Calculations on Sn2SeS [C2/m, No. 12] with PBEsol yield a volume of 24.9 Å³ per atom.

With PET-MAD-S 1.6 (machine-learned potential), we obtain for the (0001) surface of YGa3 [P63/mmc] (6.8 Å film) a surface energy of 0.94 J/m².

Calculations on Ba2OI2 [Ibam] with MACE-MPA-0 (machine-learned potential) yield a bulk modulus of 23 GPa.

Calculations on the (111) surface of cubic BaCl2 [Fm-3m] (8.5 Å film) with PBE yield an electron affinity of 1.76 eV.

With MACE-MPA-0 (machine-learned potential), we obtain for Ta2TiHfO8 [I4/mmm, No. 139] a volume of 10.4 Å³ per atom.

With vdW-DF2, we obtain for O at the N position (site 2 of 5) in Zr8C3N5 [Cm, No. 8] (10% O doping) a density of states within about 0.4 eV of the Fermi level of 0.278 states/eV per atom.

Calculations on a freestanding sheet of GaInSSe [R3m, No. 160] (3L) with PBE+D3(BJ) (remark: doubtful) yield an electron affinity of 5.35 eV.

Calculations on a (100)-oriented GaInAs2 surface [Pmn21, No. 31] (8.3 Å slab) with PBEsol yield an electron affinity of 3.89 eV.

Calculations on the (100) surface of TiMo3CN [Imm2] (4.3 Å film) with PET-OMAD-S (machine-learned potential) yield a surface energy of 2.23 J/m².

Calculations on IrZr2 [I4/mcm, No. 140] with PBEsol yield a lattice constant a of 6.462 Å and a lattice constant c of 5.645 Å. Measurements on it find a = 6.51, c = 5.62 Å (C16).

With r²SCAN, we obtain for SnSiO4 [P21, No. 4] a calculated widest gap near the Fermi level of 3.095 eV and a calculated gap between filled and empty levels of 3.095 eV.

Calculations on a (110)-oriented AlZn2Mn3 surface [P4/mmm, No. 123] (7.8 Å slab) with PBE yield a surface energy of 1.68 J/m².